Formula & System & Functional & Remark & Result \\
\hline
Si-Br cleavage reaction between the HF$_2$⁻ anion and halogen-etched silicon in aqueous media (cluster model: Si(SiH$_3$)$_3$-Br) & no extra explicit waters, [etchant] = 1 mol/L, by an associative mechanism & LC-ωPBE-D3(BJ)/SMD//B3LYP-D4 & this method missed its lab check; with so few waters the separated reactants lie too high, so the etchant seems too reactive & ΔG(INT) vs. separated reactants (adduct, 25 °C) -15.3 kJ mol⁻¹; relative Gibbs energy of the post-reaction complex (25 °C, separated reactants as zero) -28.8 kJ mol⁻¹ \\
aqueous cleavage of the Si-O bond of SiF3-OSO2OH (a cluster model of SiO2 in sulfuric acid) by HF with H3O⁺ & associative route in 1 M pre-associated etchant with 3 extra explicit solvent waters & PBE0-D3(BJ)/SMD//B3LYP-D4 & this method missed its lab check & ΔG(INT) vs. separated reactants (adduct, 25 °C) -30.4 kJ mol⁻¹ \\
cleavage of the Ga–O bond by H$_3$PO$_4$ in water for the GaCl$_2$(H$_2$O)-OGa(OH)$_2$(H$_2$O) cluster model of Ga$_2$O$_3$ & microsolvated by 3 extra waters, 1 mol/L etchant, metal binds the entering ligand first & PBE0-D3(BJ)/SMD//B3LYP-D4 & this method missed its lab check; a structure keeps a stray imaginary mode; includes the metal's uptake of water; the metal may hold too few waters; forms with a further bridge, which can be much lower, were left out & G(intermediate) − G(separated reactants) at 25 °C (bond intact, new non-aqua ligand on the metal) -39.5 kJ mol⁻¹ \\
aqueous cleavage of the Si-Cl bond of Si(SiH3)3-Cl (a cluster model of silicon after a halogen's etch) by HO2⁻ (keeping its O-O bond) & 1 M etchant, 3 more waters treated explicitly, associative channel & ωB97M-V/C-PCM//B3LYP-D4 & this method missed its lab check & ΔG(INT) vs. separated reactants (adduct, 25 °C) -73.9 kJ mol⁻¹ \\
Si-O bond breaking by F⁻(aq) in SiO$_2$ modeled as a Si(OSiH$_3$)$_2$Cl-OSiH$_3$ cluster & 1 M etchant, 3 more waters treated explicitly, associative channel & ωB97M-V/SMD//B3LYP-D4 & this method missed its lab check & ΔG(INT) vs. separated reactants (adduct, 25 °C) -0.5 kJ mol⁻¹; relative Gibbs energy of the post-reaction complex (25 °C, separated reactants as zero) 5.3 kJ mol⁻¹ \\